Simulation summary

- amorphous Si$_{3}$N$_{4}$ film surface with NH$_{2}$ and NH site densities of 4.3 and 4.3 nm⁻², respectively, reaction [C5H7O2]* + Ru(tmm)(CO)3 → [C5H7O2]Ru(tmm)(CO)2* + CO (Ru(tmm)(CO)3 = tricarbonyl(trimethylenemethane)ruthenium) at a full inhibitor layer of acetylacetone (enol) (bound by Hacac + NH2* → C5H7O2* + NH3; 3.4 per nm²), less one molecule per cell,, A = 1.16 nm² per cell: HSE06-D3(BJ)//r²SCAN+rVV10 (remark: not checked against measurements; an unconfirmed saddle; its edge-sharing tetrahedra may be unusually reactive; one patch of a glass that a learned potential made; the slab has a lower form) transition-state level, with the zero of energy at the separated reactants 1.27 eV, energy barrier with respect to the adsorbed state 1.86 eV
- bare TiN(100) slab, reaction RuCp2 → C10H9Ru* + H* (by C-H scission, with the H going to the surface's N; RuCp2 = bis(cyclopentadienyl)ruthenium) at a full inhibitor layer of ethanol (bound by EtOH → C2H5O* + ½ H2; 6.7 per nm²), A = 1.78 nm² per cell: r²SCAN+rVV10 (remark: not checked against measurements; from a constrained structure, not a true saddle) transition-state level, with the zero of energy at the separated reactants 3.62 eV, energy barrier with respect to the adsorbed state 4.12 eV, ΔE$_{TS}$ = E$_{TS}$(with inhibitor) − E$_{TS}$(without inhibitor), best site on each surface 3.38 eV